WPt6Al6 (#8) | LAK | density of states within about 0.4 eV of the Fermi level 0.359 states/eV per atom
hafnium carbide (#139), carbon-site oxygen, (001)-oriented, in-plane biaxial strain of +0.5%, 1 of 16 sites doped | PBEsol | density of states within about 0.4 eV of the Fermi level 0.168 states/eV per atom
Sr3CrN3 (#176), chromium-site cobalt, 1 in every 4 substituted | PBE | density of states within about 0.4 eV of the Fermi level 0.349 states/eV per atom | spin polarisation near the Fermi level -17.56 % | net spin moment of the cell 0.898 μB | largest spin moment on one atom 0.622 μB
La2AlPt3 (#166) | PBE | density of states within about 0.4 eV of the Fermi level 0.622 states/eV per atom
ZrTiCoSi2 (#119), titanium-site tantalum, 20% Ta doping | r²SCAN+rVV10 | density of states within about 0.4 eV of the Fermi level 0.561 states/eV per atom | spin polarisation near the Fermi level 29.29 % | net spin moment of the cell 8.859 μB | largest spin moment on one atom 1.306 μB
MoAl12 (#204), neutral hydrogen at an interstitial site, simulation box of 26 atoms | LDA | density of states within about 0.4 eV of the Fermi level 0.300 states/eV per atom
WRu2IrO8 (#65), neutral oxygen vacancy defect (next to 1 Ir and 2 Ru), simulation box of 24 atoms | LAK | density of states within about 0.4 eV of the Fermi level 0.469 states/eV per atom
IrPd (#123) | PBEsol | density of states within about 0.4 eV of the Fermi level 1.290 states/eV per atom | Drude plasma energy (mean over directions) 7.742 eV | Drude plasma energy (in the basal plane) 7.789 eV | Drude plasma energy (along c) 7.648 eV | resistivity times mean free path, ρλ (mean over directions) 4.847 10⁻¹⁶ Ω m² | resistivity times mean free path, ρλ (in the basal plane) 4.927 10⁻¹⁶ Ω m²
NbSnS2Se2 (#156) | PBE+D3(BJ) | density of states within about 0.4 eV of the Fermi level 0.342 states/eV per atom
lacunar spinel GaTa4Se8, neutral tantalum self-interstitial, simulation box of 26 atoms | r²SCAN | density of states within about 0.4 eV of the Fermi level 0.330 states/eV per atom
beta-tin silicon (#141) | r²SCAN | density of states within about 0.4 eV of the Fermi level 0.371 states/eV per atom
Ga3N2P (P3m1) | PBEsol+D3 | density of states within about 0.4 eV of the Fermi level 0.065 states/eV per atom